Computed values

formula; symmetry; system; functional; remark; density of states within about 0.4 eV of the Fermi level [states/eV per atom]
Ag7PrO12; Im-3, #204; +1.5% axial strain in the [110] direction; MS-PBEl; -; 0.303
Ir3Ba2O8; C2/m, #12; -; optB88-vdW; doubtful: the average over energy may be far from the value at the Fermi level itself, and can even change the other way; 0.480